## LaZnPO [P4/nmm], (1 0 0) facet, t<sub>film</sub> = 6.0 Å
N12-SX results
calculated smallest direct gap: 1.509 eV
experimental value: bulk LaZnPO (P4/nmm): band gap = 1.5 eV (approximate)

## Ti<sub>3</sub>CrN<sub>4</sub> [R-3m], (11-20) facet, t<sub>film</sub> = 5.9 Å
GGA-PBEsol results
remark: doubtful
mean density of states in a window of roughly ±0.2 eV centred on E<sub>F</sub>: 0.552 states/eV per atom
spin polarisation of the electronic states near the Fermi level: 7.35 %

## Mg<sub>4</sub>AuCu [I422], point defect Mn<sub>Cu</sub>, 1 of 4 replaced
HSE12 results
mean density of states in a window of roughly ±0.4 eV centred on E<sub>F</sub>: 0.311 states/eV per atom
spin polarisation of the electronic states near the Fermi level: -5.23 %
largest on-site spin moment: 4.447 Bohr magnetons

## HfNi<sub>2</sub>Si<sub>2</sub> [I4/mmm], point defect As<sub>Si</sub>, 1 of 18 replaced
r2SCAN+rVV10 results
mean density of states in a window of roughly ±0.4 eV centred on E<sub>F</sub>: 0.491 states/eV per atom